Computed values

1. VGaPb$_{2}$O$_{6}$ in P4/mmm, No. 123, at 4 GPa: DFT-PBEsol (remark: doubtful: the k-mesh, or the interpolation on it, may be too coarse) electronic DOS in a window of about ±0.2 eV centered on the Fermi energy 0.067 states/eV per atom